Computed values

B on C's site with added H near the interface of SiO2 on the polar faces of 4H-SiC, 3.8 Å into the 4H-SiC from interface 1, the Si face, (0001), of 4H-SiC against SiO2
functional: DFT-r2SCAN
remark: one site in one model; not checked against measurements
binding energy (positive if bound) relative to interstitial H 7.0 Å into the 4H-SiC (Fermi level at the VBM of 4H-SiC): 1.27 eV
binding energy (positive if bound) relative to interstitial H 7.0 Å into the 4H-SiC (Fermi level at mid-gap of 4H-SiC): 1.66 eV